Relaxed structures from a DFT study of interstitial B in Al4Sb3As (P-43m)

They can include metastable forms and reference structures, such as a clean host or a free molecule. Learned potentials proposed many of the starting structures, and made any amorphous part.

A periodic cell (Al24As6BSb18, charge -1), relaxed in r2SCAN+rVV10 with forces of up to 0.15 eV/Å left:
49
Lattice="-6.0351 -6.0351 6.0351 -6.0351 6.0351 6.0351 -6.0351 0 -12.0703" pbc="T T T"
Sb -9.005 -0.099 -9.039
Al -10.589 4.58 -7.341
Al -7.742 1.324 -7.166
Sb -9.085 -3.078 -6.055
As -12.064 -5.996 -5.993
As -5.994 0.037 -5.982
Sb -9.029 3.184 -5.667
Al -10.084 0.447 -5.577
Al -7.829 -1.101 -4.755
Al -4.568 1.499 -4.567
Al -13.435 4.53 -4.602
Al -10.661 -4.553 -4.485
Al -13.535 -1.561 -4.549
B -10.186 1.932 -4.104
Sb -6.231 -2.839 -3.087
Sb -11.888 2.97 -3.063
Sb -15.061 -0.053 -2.977
Sb -3.035 0.001 -2.977
Sb -12.194 -3.068 -2.852
Sb -9.076 0.355 -2.838
Al -4.632 -1.496 -1.452
Al -10.672 -1.337 -1.496
Al -13.455 1.451 -1.482
Al -10.622 4.61 -1.398
Al -7.357 1.52 -1.255
Sb -9.094 -2.933 -0.038
As -12.006 0.115 0.024
As -5.988 -0.047 0.098
Sb -9.011 3.093 0.087
Al -7.537 -1.44 1.466
Al -4.555 1.382 1.523
Al -10.68 1.606 1.505
Al -7.429 4.625 1.528
Al -13.383 -1.246 1.558
Sb -6.117 -3.16 2.899
Sb -9.127 0.046 2.993
Sb -12.05 -2.991 3.062
Sb -15.081 0.06 3.106
Sb -5.974 3.006 3.098
Al -4.629 -1.66 4.421
Al -7.508 -4.599 4.625
Al -10.598 -1.446 4.611
Al -7.512 1.404 4.551
Al -13.494 1.535 4.613
As -6.259 -0.353 5.751
As -12.066 -0.005 6.021
Sb -9.041 2.983 6.035
Sb -9.1 -3.067 6.077
Al -10.594 1.364 7.465

A periodic cell (Al24As6BSb18, charge -1), relaxed in r2SCAN+rVV10 with forces of up to 0.18 eV/Å left:
49
Lattice="-6.0351 -6.0351 6.0351 -6.0351 6.0351 6.0351 -6.0351 0 -12.0703" pbc="T T T"
B -5.929 -0.067 -11.199
Sb -9.02 0.031 -9.005
Al -10.557 -1.395 -7.413
Al -7.559 1.552 -7.426
As -12.029 0.039 -5.993
As -6.118 0.036 -6.04
Sb -9.107 -3.045 -5.917
Sb -9.121 3.125 -5.942
Al -4.67 1.506 -4.673
Al -13.461 -1.417 -4.559
Al -7.479 -1.453 -4.541
Al -10.628 1.478 -4.505
Al -10.69 -4.626 -4.413
Al -13.284 4.584 -4.286
Sb -3.086 0.089 -3.171
Sb -5.969 -2.976 -2.964
Sb -9.022 0.033 -2.982
Sb -15.016 0.052 -2.999
Sb -12.067 -2.939 -2.9
Sb -12.016 2.897 -2.759
Al -10.6 -1.375 -1.376
Al -4.449 -1.406 -1.447
Al -7.455 1.513 -1.449
Al -10.594 4.622 -1.357
Al -13.53 1.402 -1.265
As -5.985 0.035 -0.093
Sb -9.016 -2.954 0.036
As -12.048 -0.003 0.14
Sb -9.004 3.048 0.06
Al -4.482 1.386 1.342
Al -7.429 -1.322 1.408
Al -10.578 1.48 1.514
Al -7.408 4.619 1.489
Al -13.537 -1.396 1.566
Sb -5.873 -2.82 2.88
Sb -5.92 2.93 2.904
Sb -12.032 -2.965 3.047
Sb -8.985 0.05 3.068
Sb -15.038 0.073 3.17
Al -7.499 -4.333 4.201
Al -10.558 -1.411 4.627
Al -7.395 1.521 4.61
Al -13.434 1.503 4.675
As -6.663 5.659 5.096
Sb -8.94 -3.001 6.001
As -11.987 0.036 6.09
Sb -8.868 3.138 6.111
Al -10.49 1.513 7.449
Al -10.593 -1.455 10.484

A periodic cell (Al24As6BSb18, charge -1, atomic moments summing to 0.8 μB), relaxed in r2SCAN+rVV10 with forces of up to 0.18 eV/Å left:
49
Lattice="-6.0351 -6.0351 6.0351 -6.0351 6.0351 6.0351 -6.0351 0 -12.0703" pbc="T T T"
Sb -8.987 0 -9.074
Al -7.485 1.492 -7.509
Al -10.544 -1.409 -7.425
As -6.08 0.001 -6.092
As -12.026 0.035 -5.993
Sb -8.974 3.02 -5.955
Sb -9.055 -3.038 -5.944
B -11.603 5.8 -5.55
Al -4.708 1.515 -4.705
Al -7.453 -1.445 -4.553
Al -10.591 -4.748 -4.534
Al -13.465 -1.405 -4.513
Al -10.571 1.462 -4.537
Al -13.241 4.715 -4.543
Sb -3.169 0.087 -3.183
Sb -11.996 -3.024 -3.013
Sb -5.965 -2.977 -2.964
Sb -8.999 0.022 -2.979
Sb -15.057 0.014 -2.904
Sb -11.985 3.012 -2.928
Al -10.597 -1.416 -1.431
Al -4.481 -1.411 -1.399
Al -13.478 1.489 -1.375
Al -7.444 1.504 -1.432
Al -10.538 4.605 -1.39
Al -16.613 -1.316 -1.175
Sb -9.03 -2.952 0.039
As -5.994 0.05 -0.019
As -12.029 0.022 0.052
Sb -8.981 3.039 0.078
Al -13.484 -1.398 1.526
Al -7.439 -1.354 1.451
Al -4.573 1.45 1.48
Al -10.576 1.467 1.497
Al -7.417 4.621 1.549
Sb -5.958 -2.897 2.989
Sb -12.019 -2.959 3.057
Sb -14.982 0.06 3.148
Sb -8.992 0.055 3.082
Sb -5.896 3.074 3.108
Al -7.762 -4.258 4.298
Al -7.424 1.533 4.644
Al -10.604 -1.361 4.65
Al -13.444 1.523 4.679
As -6.959 5.649 5.089
Sb -9.075 -2.916 6.119
As -12.04 0.054 6.121
Sb -8.955 3.079 6.172
Al -10.55 1.46 7.544

A periodic cell (Al48As12BSb36, charge -1), relaxed in r2SCAN+rVV10 with forces of up to 0.11 eV/Å left:
97
Lattice="6.0351 12.0703 6.0351 6.0351 6.0351 -12.0703 -6.0351 12.0703 -6.0351" pbc="T T T"
Al 1.373 19.436 -16.627
Al 1.501 16.622 -13.542
Al 4.564 19.446 -13.443
As 0.048 12.1 -12.072
Sb -2.998 15.074 -12.072
Sb 3.059 15.067 -12.065
As 0.053 18.055 -12.077
Sb 3.024 21.119 -12.09
Al 4.627 10.595 -10.646
Al 1.474 13.534 -10.598
Al -1.404 16.618 -10.621
Al 4.637 16.647 -10.638
Al 1.446 19.572 -10.644
Al 4.599 22.694 -10.645
Sb 3.053 12.029 -9.078
Sb 6.064 15.06 -9.077
Sb 3.083 18.154 -9.111
Sb 6.081 21.144 -9.079
Sb 3.043 24.165 -9.085
Sb 6.066 27.142 -9.076
Sb 6.043 9.015 -9.046
Sb 0.039 15.096 -8.998
Sb -2.839 12.233 -8.918
Al 1.549 10.427 -7.586
Al 7.561 10.618 -7.578
Al 4.628 7.421 -7.477
Al 4.584 13.524 -7.502
Al 1.509 16.741 -7.531
Al 7.505 16.661 -7.538
Al 4.628 19.587 -7.509
Al 1.467 22.733 -7.509
Al 7.515 22.714 -7.492
Al 4.616 25.596 -7.495
Al -1.132 13.671 -7.063
As 0.197 18.438 -6.222
As 0.089 11.743 -6.126
As 6.082 12.071 -6.121
Sb 2.981 15.087 -6.068
Sb 9.061 15.065 -6.099
As 6.043 18.074 -6.085
Sb 9.077 21.111 -6.064
Sb 3.125 21.239 -6.07
Sb 3.091 8.977 -6.02
Sb -3.096 15.011 -5.878
B -0.758 14.974 -5.25
Al 1.042 13.662 -4.901
Al -1.163 16.942 -4.879
Al 7.506 19.505 -4.65
Al 1.467 7.449 -4.592
Al -1.417 10.508 -4.617
Al 4.566 10.716 -4.644
Al 7.491 13.517 -4.639
Al 4.586 16.626 -4.629
Al 10.622 16.608 -4.623
Al 1.561 19.721 -4.616
Al 4.62 22.794 -4.54
Sb 2.902 12.226 -3.214
Sb -2.888 18.067 -3.154
Sb 6.055 9.155 -3.111
Sb -2.968 12.014 -3.058
Sb 3.019 18.109 -3.083
Sb 6.036 21.048 -3.105
Sb 0.074 3.021 -3.011
Sb -2.977 6.027 -3.042
Sb 3.083 6.032 -3.019
Sb 0.045 9.014 -2.999
Sb 6.044 15.072 -3.047
Sb 9.077 18.077 -3.047
Sb 0.045 21.183 -3.027
Sb -0.144 15.018 -2.934
Al 4.609 7.636 -1.548
Al 1.516 10.692 -1.549
Al 4.546 13.483 -1.534
Al 7.506 16.632 -1.475
Al 1.4 16.691 -1.535
Al 4.601 19.52 -1.476
Al -1.415 19.559 -1.513
Al 1.538 22.76 -1.503
Al 1.543 4.596 -1.414
Al -1.411 7.458 -1.441
Sb 3.013 15.104 -0.083
As 0.042 6.015 -0.003
Sb 3.025 9.108 -0.04
As 0.057 12.027 0.004
As 6.056 12.105 -0.026
As -0.001 18.11 -0.026
As 6.059 18.076 -0.022
Sb 3.01 21.083 -0.046
As -0.019 24.08 -0.034
Al 1.498 7.488 1.41
Al 4.623 10.648 1.41
Al 1.477 13.541 1.404
Al 4.612 16.624 1.423
Al 1.461 19.531 1.421
Al 7.56 13.475 1.487
Sb 3.047 12.093 2.981
Al 4.626 13.523 4.562

A periodic cell (Al48As12BSb36, charge +1), relaxed in r2SCAN+rVV10:
97
Lattice="6.0351 12.0703 6.0351 6.0351 6.0351 -12.0703 -6.0351 12.0703 -6.0351" pbc="T T T"
Sb 3.015 18.12 -15.069
Sb 2.996 24.1 -15.05
Al 1.471 16.459 -13.719
Al 4.549 19.546 -13.423
As -0.546 17.538 -12.619
Sb 3.035 9.057 -12.053
As 0.009 12.069 -12.062
As 6.036 12.07 -12.058
Sb 3.011 15.103 -12.06
Sb 3.04 21.145 -11.849
Al 0.811 18.891 -11.361
Al 4.602 10.623 -10.6
Al 1.449 13.514 -10.621
Al 7.483 13.514 -10.614
Al -1.639 16.466 -10.593
Al 4.543 16.75 -10.634
Al 4.686 22.77 -10.583
B 1.909 20.041 -10.156
Sb 5.992 27.034 -9.189
Sb 0.012 15.099 -9.056
Sb 5.993 15.128 -9.085
Sb 3.011 18.325 -9.06
Sb 6.057 9.038 -9.026
Sb 0.02 9.057 -9.038
Sb -3.014 12.086 -9.035
Sb 3.018 12.071 -9.047
Sb 0.216 21.131 -9.04
Sb 6.08 21.146 -9.031
Sb 3.024 24.141 -9.044
Al 4.4 7.493 -7.671
Al 1.468 10.62 -7.463
Al -1.436 13.526 -7.467
Al 4.578 13.538 -7.491
Al 7.471 16.657 -7.503
Al 1.436 16.751 -7.529
Al 10.622 19.557 -7.48
Al 7.523 22.713 -7.465
Al 4.59 25.571 -7.478
Al 7.484 10.583 -7.389
Al 4.641 19.606 -7.432
Al 1.484 22.756 -7.395
Sb 2.989 15.133 -6.078
Sb 9.035 15.07 -6.072
As 6.022 18.089 -6.052
Sb 3.044 9.035 -6.013
Sb -2.994 9.072 -6.031
As 0.015 12.071 -6.029
As 6.036 12.094 -6.033
Sb -3.017 15.088 -6.028
As 0.004 18.107 -6.005
Sb 3.043 21.145 -5.993
Al 1.44 7.473 -4.591
Al -1.431 10.636 -4.573
Al 4.681 10.58 -4.587
Al -4.59 13.51 -4.592
Al 1.458 13.52 -4.588
Al 7.492 13.523 -4.578
Al -1.454 16.646 -4.57
Al 10.607 16.642 -4.64
Al 4.572 16.66 -4.6
Al 1.461 19.563 -4.572
Al 7.429 19.569 -4.644
Al 4.606 22.713 -4.548
Sb 8.935 18.049 -3.138
Sb 0.003 3.032 -2.996
Sb -3 6.049 -3.018
Sb 3.033 6.048 -3.022
Sb 0.007 9.051 -3.015
Sb 3.056 12.031 -3.042
Sb -0.036 15.05 -2.988
Sb 6 15.07 -3.035
Sb 3.025 18.104 -3.016
Sb 0.002 21.121 -3.009
Al 4.679 7.473 -1.489
Al 1.469 10.61 -1.455
Al 1.462 16.622 -1.476
Al 7.432 16.643 -1.464
Al -1.446 19.539 -1.459
Al 1.458 4.6 -1.434
Al -1.437 7.491 -1.437
Al 4.578 13.502 -1.447
Al 4.592 19.56 -1.448
Al 1.456 22.691 -1.443
As 0.04 18.091 -0.058
Sb 3.048 9.012 -0.036
As 0.031 12.069 0.003
As 5.985 12.054 0.033
Sb 8.923 14.972 -0.04
Sb 3.025 15.083 0.001
As 6.026 18.102 0.001
As 0.003 24.139 -0.007
Al 1.489 19.501 1.371
Al 4.564 10.587 1.456
Al 1.464 13.525 1.46
Al 7.412 13.466 1.486
Al 4.592 16.651 1.456
Sb 3.022 12.065 3.02

A periodic cell (Al48As12BSb36, charge -1), relaxed in r2SCAN+rVV10:
97
Lattice="6.0351 12.0703 6.0351 6.0351 6.0351 -12.0703 -6.0351 12.0703 -6.0351" pbc="T T T"
B -0.022 18.125 -17.177
Al 1.368 19.529 -16.538
Sb 3.028 18.101 -15.061
Sb 0.023 15.007 -14.987
Al 4.576 13.512 -13.523
Al 1.472 16.639 -13.499
Al 4.586 25.654 -13.51
As 0.004 18.105 -12.08
Sb 3.019 21.137 -12.075
Sb 3.031 15.07 -12.038
Al -1.456 16.649 -10.657
Al 4.603 10.599 -10.632
Al 1.442 13.478 -10.636
Al 7.483 13.515 -10.62
Al 4.606 16.641 -10.607
Al 1.453 19.553 -10.634
Al 4.583 22.711 -10.625
Sb -2.929 12.113 -9.161
Sb 3.019 12.048 -9.065
Sb -0.017 15.06 -9.093
Sb 3.023 18.101 -9.064
Sb 6.037 21.122 -9.084
Sb 2.996 24.143 -9.062
Sb 6.031 9.116 -8.971
Sb 9.061 12.09 -9.038
Sb 6.067 15.09 -9.022
Sb 2.924 6.064 -8.944
Al 4.57 7.506 -7.462
Al 1.443 10.619 -7.485
Al -1.469 13.538 -7.476
Al 4.59 13.506 -7.493
Al 1.446 16.613 -7.541
Al 7.545 16.66 -7.455
Al 4.601 19.553 -7.504
Al 1.44 22.689 -7.493
Al 7.526 22.653 -7.508
Al 4.589 25.518 -7.457
Al 7.478 10.679 -7.443
As -0.013 12.074 -6.051
Sb 3.015 15.081 -6.054
As -0.036 18.024 -6.122
Sb 3.016 21.106 -6.063
Sb 9.115 21.066 -6.078
As 6.073 24.079 -6.062
Sb 3.003 9.068 -6.005
As 6.032 12.105 -5.999
Sb -3.091 15.037 -6.003
As 6.045 18.103 -6.049
Sb 9.148 15.182 -5.937
Al 1.432 19.451 -4.721
Al 1.415 7.479 -4.599
Al -1.492 10.637 -4.622
Al 4.582 10.64 -4.578
Al 1.436 13.52 -4.601
Al 7.509 13.57 -4.608
Al -1.493 16.636 -4.612
Al 4.593 16.656 -4.604
Al 7.502 19.543 -4.603
Al 4.628 22.664 -4.635
Al 10.687 16.738 -4.309
Sb -0.003 20.997 -3.191
Sb 0.03 3.108 -3.12
Sb 3 6.019 -3.051
Sb -0.049 9.049 -3.054
Sb 3.006 18.11 -3.061
Sb 6.032 9.048 -3.029
Sb 2.996 12.075 -3.018
Sb -0.017 15.093 -3.038
Sb 6.021 15.086 -3.022
Sb 6.048 21.12 -3.038
Al 1.51 22.626 -1.778
Al 4.569 7.464 -1.489
Al 1.414 10.602 -1.485
Al -1.463 13.522 -1.465
Al 4.568 13.526 -1.457
Al 1.431 16.68 -1.481
Al 4.546 19.591 -1.482
Al 1.452 4.583 -1.445
Al 7.401 16.668 -1.413
As -0.05 12.046 -0.056
Sb 2.952 21.175 -0.066
As 0 6.033 -0.006
Sb 2.995 9.036 -0.041
As 6.02 12.069 -0.018
Sb 2.988 15.105 -0.031
Sb 9.046 15.088 -0.049
As -0.012 18.12 -0.019
As 5.97 18.147 -0.019
Al 1.363 13.52 1.34
Al 4.561 10.613 1.414
Al 7.484 13.529 1.406
Al 4.551 16.702 1.404
Al 1.427 19.578 1.423
Sb 2.892 12.076 2.873
Sb 3.002 18.122 2.994
Al 4.529 13.575 4.287
As 5.509 11.523 5.112

A periodic cell (Al48As12BSb36, atomic moments summing to 0.3 μB), relaxed in r2SCAN+rVV10:
97
Lattice="6.0351 12.0703 6.0351 6.0351 6.0351 -12.0703 -6.0351 12.0703 -6.0351" pbc="T T T"
Sb 3.002 18.092 -15.078
Sb 2.999 24.11 -15.044
Al 1.413 16.491 -13.676
Al 4.485 19.54 -13.398
As -0.461 17.651 -12.488
As 0.012 12.074 -12.059
Sb 3.003 15.09 -12.08
Sb 3.048 9.06 -12.043
As 6.051 12.065 -12.049
Sb 3.06 21.192 -11.803
Al 1.551 18.568 -11.611
Al 4.624 10.617 -10.585
Al 1.457 13.516 -10.617
Al 7.486 13.528 -10.608
Al -1.587 16.517 -10.606
Al 4.475 16.788 -10.649
Al 7.49 19.562 -10.611
Al 4.716 22.807 -10.57
B 1.875 20.004 -10.205
Sb 5.998 27.031 -9.186
Sb 0.026 15.115 -9.052
Sb 5.967 15.147 -9.109
Sb 0.204 21.067 -9.113
Sb 6.073 9.035 -9.006
Sb 0.017 9.059 -9.046
Sb -3.007 12.095 -9.029
Sb 3.029 12.071 -9.046
Sb 3.037 18.381 -9.006
Sb 6.094 21.16 -9.02
Sb 3.021 24.139 -9.031
Al 4.468 7.473 -7.594
Al 1.471 10.619 -7.469
Al -1.419 13.538 -7.468
Al 4.586 13.548 -7.493
Al 7.463 16.649 -7.513
Al 1.454 16.77 -7.528
Al 10.624 19.554 -7.477
Al 1.442 22.706 -7.452
Al 7.539 22.721 -7.454
Al 4.587 25.579 -7.476
Al 7.5 10.584 -7.373
Al 4.684 19.624 -7.389
Sb 2.997 15.143 -6.071
Sb 9.034 15.075 -6.072
As 0.006 6.031 -6.03
Sb 3.039 9.042 -6.02
Sb -2.977 9.073 -6.035
As -6.031 12.066 -6.037
As 0.029 12.078 -6.033
As 6.034 12.097 -6.033
Sb -3.008 15.088 -6.023
As 0.003 18.113 -6.005
As 6.059 18.09 -6.025
Sb 3.035 21.16 -6.002
Al 1.455 7.476 -4.583
Al -1.418 10.643 -4.58
Al 4.677 10.572 -4.59
Al -4.582 13.509 -4.588
Al 1.463 13.529 -4.581
Al 7.498 13.519 -4.577
Al 10.608 16.638 -4.627
Al -1.448 16.653 -4.562
Al 4.588 16.661 -4.593
Al 1.466 19.567 -4.577
Al 7.468 19.563 -4.61
Al 4.601 22.72 -4.553
Sb 8.985 18.067 -3.093
Sb 0.009 3.019 -3
Sb -2.985 6.049 -3.018
Sb 3.031 6.036 -3.011
Sb 0.012 9.053 -3.011
Sb 3.06 12.034 -3.039
Sb -0.058 15.033 -2.978
Sb 6.019 15.075 -3.025
Sb 3.026 18.101 -3.018
Sb 0.008 21.13 -3.011
Al 4.678 7.476 -1.503
Al 1.455 16.614 -1.485
Al 7.463 16.643 -1.453
Al -1.439 19.548 -1.456
Al 1.461 4.592 -1.432
Al -1.423 7.483 -1.429
Al 1.462 10.623 -1.447
Al 4.584 13.503 -1.446
Al 4.602 19.553 -1.45
Al 1.465 22.695 -1.439
As 0.065 18.11 -0.06
Sb 3.051 9.018 -0.041
As 5.995 12.043 0.018
As 0.01 12.08 0.004
Sb 8.954 14.991 -0.013
Sb 3.025 15.082 -0.001
Al 1.504 19.514 1.378
Al 4.566 10.594 1.451
Al 7.425 13.463 1.469
Al 4.6 16.648 1.453
Sb 3.02 12.067 3.02

A periodic cell (Al48As12BSb36, charge +2, atomic moments summing to 0.4 μB), relaxed in r2SCAN+rVV10:
97
Lattice="6.0351 12.0703 6.0351 6.0351 6.0351 -12.0703 -6.0351 12.0703 -6.0351" pbc="T T T"
As 0.127 18.24 -17.972
B 1.383 19.5 -16.715
Sb 2.828 18.215 -15.271
Al 3.025 21.123 -15.061
Al 4.554 13.537 -13.543
Al 1.407 16.692 -13.531
Al 4.61 19.433 -13.486
Al 4.604 25.602 -13.493
As 6.006 12.087 -12.089
Sb 2.998 15.122 -12.089
As -0.03 18.085 -12.056
Sb 3.004 21.115 -12.089
As 6.035 24.149 -12.062
As 6.069 18.046 -12.027
Al 4.606 10.607 -10.66
Al 1.433 13.518 -10.624
Al 7.445 13.517 -10.649
Al -1.486 16.632 -10.61
Al 4.578 16.629 -10.598
Al 1.407 19.523 -10.623
Al 7.507 19.557 -10.59
Al 4.601 22.712 -10.622
Al 7.486 25.598 -10.61
Sb 6.133 8.867 -9.24
Sb 3.04 12.05 -9.067
Sb 9.043 12.06 -9.053
Sb 3.017 18.115 -9.062
Sb 6.019 21.116 -9.059
Sb 3.006 24.131 -9.06
Sb 9.041 24.131 -9.058
Sb 6.028 27.159 -9.051
Sb -0.037 15.078 -9.02
Sb 6.048 15.08 -9.032
Sb 9.086 18.115 -9.012
Al 4.607 7.446 -7.504
Al 1.453 10.597 -7.511
Al 7.364 10.644 -7.47
Al -1.48 13.481 -7.456
Al 4.553 13.536 -7.487
Al 1.444 16.659 -7.502
Al 7.49 16.672 -7.475
Al 4.578 19.555 -7.475
Al 1.441 22.694 -7.474
Al 7.466 22.698 -7.487
Al 4.581 25.581 -7.485
Al 10.665 19.575 -7.434
Sb 3.043 9.042 -6.062
As 0.006 12.052 -6.058
As 0.012 18.14 -6.071
As 5.987 12.107 -6.009
Sb 2.994 15.104 -6.026
Sb 9.083 15.125 -6.032
As 6.026 18.103 -6.036
Sb 3.005 21.12 -6.033
Sb 9.036 21.123 -6.04
As 6.025 24.139 -6.034
Sb -3.217 14.898 -5.928
Al -1.449 16.673 -4.695
Al 1.436 7.482 -4.594
Al 4.56 10.622 -4.578
Al -1.468 10.656 -4.621
Al 1.437 13.489 -4.619
Al 7.51 13.546 -4.586
Al 4.586 16.659 -4.585
Al 10.669 16.707 -4.572
Al 1.44 19.581 -4.554
Al 7.471 19.553 -4.591
Al 4.58 22.691 -4.59
Sb 2.993 6.015 -2.987
Sb -0.027 9.087 -3.03
Sb 6.036 9.065 -3.028
Sb 2.998 12.079 -3.009
Sb -0.03 15.079 -3.021
Sb 6.031 15.088 -3.023
Sb 3 18.097 -3.021
Sb 9.04 18.103 -3.026
Sb 6.017 21.112 -3.027
Sb -0.005 21.159 -2.98
Sb 3.001 24.137 -3.025
Al 4.571 7.499 -1.47
Al 4.587 13.522 -1.452
Al 1.4 4.572 -1.419
Al 1.462 10.594 -1.447
Al 1.439 16.676 -1.426
Al 7.474 16.658 -1.447
Al 4.577 19.547 -1.449
Al 1.457 22.741 -1.395
Sb 3.027 9.045 0.023
As 6.022 12.068 -0.003
Sb 3.004 15.082 -0.008
Sb 9.036 15.075 -0.013
As 6.026 18.105 -0.004
Sb 3.011 21.123 0.001
Al 7.47 13.516 1.442
Al 4.576 16.662 1.438
Al 4.586 10.635 1.463
Sb 6.023 15.088 3.009

A periodic cell (Al48As12BSb36, charge -2, atomic moments summing to 0.4 μB), relaxed in r2SCAN+rVV10:
97
Lattice="6.0351 12.0703 6.0351 6.0351 6.0351 -12.0703 -6.0351 12.0703 -6.0351" pbc="T T T"
B 0.401 17.77 -17.685
Al 1.367 19.333 -16.737
Al 4.575 13.491 -13.526
Al 1.459 16.623 -13.526
Sb 2.92 9.149 -12.067
Sb 3.012 15.054 -12.056
As -0.007 18.09 -12.092
Sb 2.994 21.13 -12.098
Al 4.919 28.731 -10.675
Al 4.6 10.607 -10.625
Al 1.424 13.488 -10.62
Al -1.454 16.639 -10.644
Al 4.585 16.631 -10.621
Al 1.435 19.544 -10.646
Al 4.541 22.723 -10.639
Sb 6.063 8.996 -9.117
Sb 3.012 12.049 -9.054
Sb -0.021 15.067 -9.057
Sb 3.004 18.092 -9.064
Sb 5.989 21.149 -9.086
Sb 2.972 24.154 -9.054
Sb 6.064 15.097 -9.032
Sb 6.047 27.05 -8.97
Al 4.579 7.469 -7.537
Al 1.43 10.608 -7.483
Al 7.443 10.605 -7.532
Al -1.501 13.506 -7.491
Al 4.581 13.516 -7.501
Al 1.426 16.645 -7.492
Al 7.557 16.689 -7.485
Al 4.577 19.557 -7.497
Al 1.431 22.684 -7.481
Al 7.393 22.739 -7.475
Al 4.557 25.545 -7.439
As 11.068 17.872 -7.03
Sb 3.018 9.032 -6.059
As 6.024 12.061 -6.056
As 6.039 18.104 -6.059
As -0.023 12.059 -6.041
Sb -3.079 15.029 -6.001
Sb 3.009 15.08 -6.045
Sb 9.12 15.139 -5.986
As -0.02 18.094 -6.046
Sb 2.996 21.107 -6.03
As 5.951 24.118 -5.976
Al 1.452 7.456 -4.613
Al -1.452 10.589 -4.573
Al 4.578 10.614 -4.61
Al 1.428 13.509 -4.598
Al 7.492 13.534 -4.642
Al -1.494 16.639 -4.622
Al 4.594 16.654 -4.608
Al 7.527 19.505 -4.6
Al 1.393 19.566 -4.576
Al 4.523 22.667 -4.516
Sb 0.012 3.12 -3.125
Sb 9.158 18.023 -3.111
Sb 3.022 18.119 -3.064
Sb 3.015 6.015 -3.026
Sb 0.012 9.014 -3.02
Sb 6.021 9.044 -3.029
Sb -3.021 12.049 -3.022
Sb 3.012 12.062 -3.028
Sb -0.022 15.096 -3.04
Sb 6.036 15.074 -3.039
Sb -3.016 18.106 -3.015
Sb 6.059 21.09 -3.042
Sb 0.047 21.178 -2.956
Sb 2.923 24.057 -2.91
Al 4.57 7.477 -1.455
Al 1.451 10.597 -1.454
Al -1.503 13.51 -1.505
Al 4.578 13.523 -1.454
Al 7.548 16.637 -1.513
Al 1.433 16.693 -1.494
Al 4.627 19.521 -1.48
Al -1.455 19.59 -1.459
Al 1.451 4.57 -1.434
Al 1.38 22.706 -1.119
As -0.099 12.037 -0.102
As 6.089 18.09 -0.085
As 0.002 6.031 -0.001
Sb 3.038 9.061 0.023
As 6.017 12.064 0.001
Sb 2.984 15.116 -0.049
Sb 9.025 15.052 0.014
As -0.012 18.111 -0.012
Sb 3.094 21.029 0.01
Al 1.261 13.568 1.258
Al 1.45 7.481 1.449
Al 4.597 16.706 1.353
Al 4.583 10.654 1.514
Al 7.475 13.468 1.488
Al 1.465 19.529 1.462
Sb 2.771 12.145 2.769
Sb 3.016 18.059 3.012
Al 4.194 13.868 4.179

A periodic cell (Al48As12BSb36, charge -1), relaxed in r2SCAN+rVV10 with forces of up to 0.11 eV/Å left:
97
Lattice="6.0351 12.0703 6.0351 6.0351 6.0351 -12.0703 -6.0351 12.0703 -6.0351" pbc="T T T"
Al 1.493 16.635 -13.548
Sb 3.048 21.134 -12.168
As 0.015 12.078 -12.086
Sb 3.055 15.065 -12.081
As 0.04 18.054 -12.084
As 6.016 24.147 -12.079
Al 1.478 19.581 -10.708
Al 4.585 22.68 -10.657
Al 4.622 10.596 -10.644
Al 1.457 13.519 -10.63
Al 7.513 13.463 -10.587
Al -1.431 16.614 -10.621
Al 4.635 16.636 -10.645
Sb 3.107 18.189 -9.154
Sb 6.074 9.04 -9.061
Sb 3.018 12.03 -9.078
Sb 6.073 21.148 -9.081
Sb 3.025 24.151 -9.092
Sb 6.055 27.158 -9.083
Sb 5.995 15.028 -9.027
Sb 0.054 15.094 -9.025
Sb -2.808 12.293 -8.922
Al 1.493 10.42 -7.634
Al 7.571 10.687 -7.608
Al 1.476 16.828 -7.61
Al 4.647 7.433 -7.512
Al 7.485 16.632 -7.533
Al 4.624 19.593 -7.511
Al 1.451 22.703 -7.529
Al 7.508 22.72 -7.501
Al 4.606 25.595 -7.509
Al 4.461 13.523 -7.424
Al -0.678 14.023 -6.688
As -0.038 11.661 -6.168
As 0.047 18.298 -6.189
Sb 3.073 8.989 -6.073
As 6.056 12.088 -6.112
Sb 9.076 15.083 -6.086
As 6.044 18.077 -6.096
Sb 9.071 21.122 -6.07
Sb 3.059 21.175 -6.071
Sb -3.003 15.077 -6.021
Sb 2.864 15.24 -5.993
Sb 3.016 27.129 -6.045
B 0.591 15.018 -5.204
Al -1.064 16.514 -4.873
Al 4.615 10.642 -4.674
Al 1.277 13.114 -4.724
Al 7.503 19.51 -4.666
Al 1.466 7.454 -4.63
Al -1.506 10.444 -4.619
Al -4.572 13.51 -4.616
Al 7.491 13.527 -4.64
Al 4.584 16.696 -4.595
Al 10.658 16.655 -4.647
Al 1.452 19.644 -4.65
Al 4.525 22.795 -4.559
Sb -2.833 18.013 -3.188
Sb 5.997 21.049 -3.158
Sb 6.056 9.085 -3.107
Sb -2.982 12.029 -3.084
Sb 3.051 12.084 -3.067
Sb 6.048 15.098 -3.061
Sb 2.993 18.144 -3.069
Sb 9.085 18.091 -3.065
Sb -2.983 6.038 -3.044
Sb 3.045 6.032 -3.048
Sb 0.027 8.999 -3.026
Sb 0.023 21.166 -3.03
Sb 0.06 15.095 -2.909
Al 1.547 22.797 -1.583
Al 1.5 4.554 -1.482
Al 4.559 7.592 -1.525
Al 1.467 10.624 -1.498
Al -1.418 13.429 -1.479
Al 4.605 13.549 -1.474
Al 7.519 16.647 -1.483
Al -1.452 19.541 -1.525
Al 4.593 19.546 -1.49
Al -1.405 7.443 -1.44
Al 1.488 16.727 -1.428
Sb 2.947 21.07 -0.09
As 0.039 24.134 -0.051
As 0.047 5.991 -0.01
Sb 2.978 9.067 0
As 0.042 12.038 -0.014
As 6.043 12.073 -0.041
Sb 3.045 15.108 -0.012
As 6.051 18.089 -0.047
Al 4.6 10.626 1.407
Al 1.471 13.526 1.422
Al 4.635 16.647 1.442
Al 1.439 19.532 1.422
Al 7.564 13.411 1.473
Sb 3.031 12.066 2.991
Sb 6.09 15.055 2.976
Al 4.617 13.524 4.555
